{"compound": "zinc-blende ZnS", "space_group": "F-43m", "system": "Mn_i, lowest-energy state along the hop path", "method": "r²SCAN", "remark": "not checked against measurements", "isotropic principal value of the elastic dipole (positive if it expands the crystal) (charge +2, Fermi level at the valence band top) [eV]": 12.1}
{"compound": "cubic BAs", "space_group": "F-43m", "system": "Ni_B, most stable configuration of each charge state", "method": "DD-r2SCAN", "remark": "not checked against measurements", "isotropic principal value of the elastic dipole (positive if it expands the crystal) (charge 0) [eV]": 9.4}
{"compound": "Ge", "system": "Bi_Ge, most stable configuration of each charge state", "method": "r²SCAN", "isotropic principal value of the elastic dipole (positive if it expands the crystal) (charge +1, Fermi level at the valence band top) [eV]": 8.1}